Task: estimate the r2SCAN+rVV10 result for a CoHf<sub>2</sub>Sn(100) slab (P2<sub>1</sub>/m, monoclinic) (5.4 Å film) (remark: doubtful: it includes the strain energy of another functional's geometry).
Answer: surface energy σ 1.62 J m⁻²

Task: estimate the BEEF-vdW result for a Pt<sub>8</sub>Ta(110) slab (I4/mmm, tetragonal) (17.7 Å film) (remark: doubtful: it includes the strain energy of another functional's geometry).
Answer: surface energy σ 1.69 J m⁻²

Q: What does DFT (PBEsol) give for a Mo<sub>5</sub>Nb<sub>2</sub>Ta(100) slab (I4/mmm, tetragonal) (9.0 Å film)?
A: The surface energy σ is 2.94 J m⁻².

Q: What does DFT (LDA) give for a Br<sub>2</sub>Cl<sub>2</sub>Cs<sub>2</sub>Pb(100) slab (I4/mmm, tetragonal) (11.2 Å film) (remark: doubtful: it includes the strain energy of another functional's geometry)?
A: The surface energy σ is 0.15 J m⁻².

Q: What does MS1 give for a tetragonal cesium strontium chloride(100) slab (3.9 Å film)?
A: The surface energy σ is 0.25 J m⁻².

Q: What does hybrid DFT (HSE06) give for the (110) surface of FeCoNi4 (Pmm2) (4.0 Å film) (remark: doubtful: it includes the strain energy of another functional's geometry)?
A: The surface energy σ is 1.75 J m⁻².

Task: estimate the CHGNet 0.3.0 (machine-learned potential) result for the (101) surface of MnCo4Al5 (P4/mmm) (11.1 Å film).
Answer: surface energy σ 1.76 J m⁻²

Q: What does MEAM (force field) give for a Mn<sub>3</sub>Ni(100) slab (I4/mmm, tetragonal) (3.5 Å film)?
A: The surface energy σ is 1.68 J m⁻².

Q: What does WC give for an Ag<sub>3</sub>Cl<sub>4</sub>Li(100) slab (I-42m, tetragonal) (5.8 Å film) (remark: doubtful: it includes the strain energy of another functional's geometry)?
A: The surface energy σ is 0.34 J m⁻².

Q: What does DFT (PBEsol) give for the (100) surface of Sc2AlN3 (P21/m) (10.6 Å film)?
A: The surface energy σ is 3.65 J m⁻².

Task: estimate the DFT (r2SCAN) result for a half-Heusler AsHfRh(110) slab (6.4 Å film).
Answer: surface energy σ 1.86 J m⁻²

Task: estimate the DFT (PBEsol) result for an AgGaSc(100) slab (Immm, orthorhombic) (4.5 Å film).
Answer: surface energy σ 1.36 J m⁻²

Q: What does vdW-DF-C09 give for an AlCaCu<sub>2</sub>(11-20) slab (R-3m, rhombohedral) (12.6 Å film) (remark: doubtful: it includes the strain energy of another functional's geometry)?
A: The surface energy σ is 1.53 J m⁻².

Task: estimate the rSCAN result for a MgPb<sub>2</sub>SSe<sub>2</sub>(010) slab (Imm2, orthorhombic) (5.9 Å film) (remark: doubtful: it includes the strain energy of another functional's geometry).
Answer: surface energy σ 0.14 J m⁻²

Q: What does HSE12s give for an Au<sub>4</sub>PdSc(010) slab (C2/m, monoclinic) (12.9 Å film) (remark: doubtful: it includes the strain energy of another functional's geometry)?
A: The surface energy σ is 1.16 J m⁻².

Task: estimate the BEEF-vdW result for an AuBaMg<sub>2</sub>(001) slab (Cmcm, orthorhombic) (12.6 Å film) (remark: doubtful: it includes the strain energy of another functional's geometry).
Answer: surface energy σ 0.66 J m⁻²

Q: What does DFT (PBEsol) give for a Cs<sub>2</sub>H<sub>4</sub>Ni(100) slab (I4/mmm, tetragonal) (6.1 Å film)?
A: The surface energy σ is 0.17 J m⁻².

Q: What does optPBE-vdW give for an AlMg<sub>2</sub>Pt(11-20) slab (P6<sub>3</sub>/mmc, hexagonal) (10.9 Å film) (remark: doubtful: it includes the strain energy of another functional's geometry)?
A: The surface energy σ is 1.26 J m⁻².

Task: estimate the PET-MAD-S 1.6 (machine-learned potential) result for the (101) surface of Tl2PtCl4Br2 (I4/mmm) (11.4 Å film).
Answer: surface energy σ 0.09 J m⁻²

Task: estimate the r2SCAN+rVV10+SOC result for an AuSbTe(110) slab (C2/c, monoclinic) (12.6 Å film) (remark: doubtful: it includes the strain energy of another functional's geometry).
Answer: surface energy σ 0.38 J m⁻²

Task: estimate the DFT (r2SCAN) result for the (110) surface of MgSO4 (I41/amd) (9.3 Å film).
Answer: surface energy σ 0.55 J m⁻²

Q: What does MACE-MPA-0 (machine-learned potential) give for a Ga<sub>4</sub>NP<sub>2</sub>Sb(11-20) slab (P3m1, trigonal) (9.5 Å film)?
A: The surface energy σ is 0.12 J m⁻².

Q: What does DFT (r2SCAN) give for a Br<sub>4</sub>CaK<sub>2</sub>(100) slab (C2/m, monoclinic) (6.1 Å film)?
A: The surface energy σ is 0.18 J m⁻².

Task: estimate the DFT (r2SCAN) result for a Co<sub>5</sub>Ni(10-10) slab (P-62m, hexagonal) (7.4 Å film).
Answer: surface energy σ 2.55 J m⁻²

Task: estimate the DFT (PBEsol) result for the (010) surface of Ta5W (Cmmm) (6.9 Å film).
Answer: surface energy σ 2.69 J m⁻²

Q: What does DFT (r2SCAN) give for a CoGeZr<sub>2</sub>(100) slab (P2<sub>1</sub>/m, monoclinic) (10.1 Å film)?
A: The surface energy σ is 1.45 J m⁻².

Task: estimate the DFT (PBEsol) result for a HfLi<sub>2</sub>Na<sub>2</sub>O<sub>4</sub>(001) slab (C2/m, monoclinic) (18.4 Å film).
Answer: surface energy σ 0.46 J m⁻²

Q: What does r2SCAN+SOC give for the (001) surface of Zr2ZnN (Cmcm) (4.4 Å film) (remark: doubtful: it includes the strain energy of another functional's geometry)?
A: The surface energy σ is 1.67 J m⁻².

Task: estimate the HISS result for a Ru<sub>5</sub>V<sub>7</sub>(010) slab (Cmmm, orthorhombic) (12.6 Å film) (remark: doubtful: it includes the strain energy of another functional's geometry).
Answer: surface energy σ 2.76 J m⁻²

Task: estimate the r2SCAN+rVV10 result for a F<sub>6</sub>FeY(110) slab (Fm-3m, cubic) (8.7 Å film).
Answer: surface energy σ 1.28 J m⁻²

Task: estimate the DFT (r2SCAN) result for an In<sub>2</sub>La<sub>3</sub>Zn(10-10) slab (P-3m1, trigonal) (14.1 Å film).
Answer: surface energy σ 0.88 J m⁻²

Task: estimate the PET-OMAD-S (machine-learned potential) result for an ordered Ga<sub>1.5</sub>Al<sub>0.5</sub>NP(11-20) slab (R3m, rhombohedral) (8.8 Å film).
Answer: surface energy σ 0.59 J m⁻²